{"compound": "the transition state of the gas-phase abstraction Cu(P(CH3)3)(acac) + H → Cu(P(CH2)(CH3)2)(acac) + H2", "system": "doublet path; acac: acetylacetonate", "method": "ωB97X-D3(BJ)", "breaking carbon–hydrogen bond distance [Å]": 1.37, "Mayer bond order of the breaking C–H bond": 0.45, "H–H distance of the bond being formed [Å]": 0.95, "Mayer bond order of the forming H-H bond": 0.52}
{"compound": "transition state of the gas-phase abstraction Sb(N(CH3)2)3 + CH3 → Sb(CH3NCH2)(N(CH3)2)2 + CH4", "system": "doublet pathway", "method": "ωB97X-D3(BJ)", "breaking carbon–hydrogen bond distance [Å]": 1.27, "Mayer bond order of the breaking C–H bond": 0.61, "length of the developing carbon–hydrogen bond [Å]": 1.48, "Mayer bond order between the bond-forming C and H atoms": 0.43}
{"compound": "product complex of the gas-phase abstraction Al(CH3CH(CH3)O)(CH3)2 + NH2 → Al(CH3CH(CH2)O)(CH3)2 + NH3", "system": "total electron spin 1/2", "method": "ωB97X-D3(BJ)", "carbon–hydrogen distance for the bond that the reaction cleaves [Å]": 2.47, "Mayer bond order for the carbon–hydrogen bond that undergoes cleavage in the reaction": 0.08, "N–H distance (bond formed in the reaction) [Å]": 1.02, "nitrogen-hydrogen bond order from Mayer analysis for the bond that the reaction forms": 0.94}
{"compound": "Ru(CH2CHCHCH2)(CO)2 + CH4 → RuH(CH2CHCHCH2)(CH3)(CO)2 (gas phase, oxidative addition)", "method": "ωB97X-D3(BJ)", "remark": "a species has a lower, rearranged form; the path may end in a higher isomer of the product", "d(C–H) of the broken bond in the product [Å]": 3.74, "product Mayer bond order for the broken carbon–hydrogen bond": 0.02, "r(Ru–C) for the bond formed in the product [Å]": 2.21, "Mayer bond order (MBO) of the newly formed Ru–C bond in the product": 0.83, "r(Ru–H) for the bond formed in the product [Å]": 1.62, "Mayer bond order (MBO) of the newly formed Ru–H bond in the product": 0.73}
{"compound": "pre-reaction complex of the gas-phase abstraction Zr(N(CH3)2)4 + H → Zr(CH3NCH2)(N(CH3)2)3 + H2", "system": "total electron spin 1/2", "method": "ωB97X-D3(BJ)", "carbon–hydrogen distance for the bond that the reaction cleaves [Å]": 1.10, "Mayer bond order for the carbon–hydrogen bond that undergoes cleavage in the reaction": 0.95, "H–H distance (bond formed in the reaction) [Å]": 2.58, "H–H Mayer bond order (bond formed in the reaction)": 0.00}
{"compound": "TS of the Hf(CH3O)3(HCHO) + OH abstraction channel in the gas-phase reaction of O atoms with Hf(CH3O)4", "system": "via the spin-triplet route", "method": "ωB97X-D3(BJ)", "breaking carbon–hydrogen bond distance [Å]": 1.16, "Mayer bond order of the breaking C–H bond": 0.82, "length of the developing oxygen–hydrogen bond [Å]": 1.66, "Mayer bond order between the bond-forming O and H atoms": 0.16}
{"compound": "reactant complex of the gas-phase abstraction Cu(hfac)(cod) + OH → Cu(cyclo[CH2CH2CHCHCH2CHCHCH])(hfac) + H2O", "system": "doublet; cod: 1,5-cyclooctadiene, hfac: hexafluoroacetylacetonate", "method": "ωB97X-D3(BJ)", "carbon–hydrogen distance for the bond that the reaction cleaves [Å]": 1.10, "Mayer bond order for the carbon–hydrogen bond that undergoes cleavage in the reaction": 0.93, "O–H distance (bond formed in the reaction) [Å]": 2.57, "oxygen-hydrogen bond order from Mayer analysis for the bond that the reaction forms": 0.00}
{"compound": "reactant complex of the gas-phase abstraction Rh(C2H4)2(acac) + F → Rh(CH3C(O)CHC(CH2)O)(C2H4)2 + HF", "system": "doublet; acac: acetylacetonate", "method": "ωB97X-D3(BJ)", "carbon–hydrogen distance for the bond that the reaction cleaves [Å]": 1.10, "Mayer bond order for the carbon–hydrogen bond that undergoes cleavage in the reaction": 0.95, "F–H distance (bond formed in the reaction) [Å]": 4.18, "fluorine-hydrogen bond order from Mayer analysis for the bond that the reaction forms": 0.00}
{"compound": "pre-reactive complex of the abstraction Al(CH3)3 + NH2 → Al(CH2)(CH3)2 + NH3 in the gas phase", "system": "total electron spin 1/2", "method": "ωB97X-D3(BJ)", "carbon–hydrogen distance for the bond that the reaction cleaves [Å]": 1.09, "Mayer bond order for the carbon–hydrogen bond that undergoes cleavage in the reaction": 0.96, "N–H distance (bond formed in the reaction) [Å]": 3.27, "nitrogen-hydrogen bond order from Mayer analysis for the bond that the reaction forms": 0.00}
{"compound": "gas-phase abstraction Rh(EtCp)(cod) + OH → Rh(cyclo[C(CH2CH2)CHCHCHCH])(cod) + H2O", "system": "cod: 1,5-cyclooctadiene", "method": "ωB97X-D3(BJ)", "C–H bond distance (reacting bond, first reactant) [Å]": 1.10, "BO_Mayer(C–H) of the reacting bond in reactant 1": 0.97, "Rh Hirshfeld charge (first reactant) [e]": 0.35, "Hirshfeld (stockholder) charge on the carbon atom at the site of reaction in the first reactant [e]": -0.12}
{"compound": "gas-phase abstraction by OH from Ta(N(CH3)2)5, giving Ta(CH3NCH2)(N(CH3)2)4 + H2O", "method": "ωB97X-D3(BJ)", "C–H bond distance (reacting bond, first reactant) [Å]": 1.11, "BO_Mayer(C–H) of the reacting bond in reactant 1": 0.95, "Ta Hirshfeld charge (first reactant) [e]": 0.73, "Hirshfeld (stockholder) charge on the carbon atom at the site of reaction in the first reactant [e]": -0.07}
{"compound": "the gas-phase abstraction Ir(acac)(CO)2 + F → Ir(CH3C(O)CHC(CH2)O)(CO)2 + HF", "system": "acac: acetylacetonate", "method": "ωB97X-D3(BJ)", "C–H bond distance (reacting bond, first reactant) [Å]": 1.10, "BO_Mayer(C–H) of the reacting bond in reactant 1": 0.95, "Ir Hirshfeld charge (first reactant) [e]": 0.09, "Hirshfeld (stockholder) charge on the carbon atom at the site of reaction in the first reactant [e]": -0.11}